At the DFT (r2SCAN) level, N substituting for C in LiC (space group Immm) (1 in 16) shows a net μ_spin per cell of 0.926 Bohr magnetons and a maximum atom-resolved spin moment of 0.136 Bohr magnetons. At the DFT-PBEsol level, IrCo6 (space group R-3) shows a lowest optical phonon frequency at Γ (imaginary shown as negative) of 135.5 cm-1. At the DFT-PBE level, the (100) surface of In2GaP3 (space group I-4m2) (6.1 Å film) shows an electron affinity (EA) of 4.67 eV. At the DFT-PBEsol level, the defect stannite zinc thiogallate (1 0 1) surface (18.6 Å film) shows an ionization potential of 6.27 eV.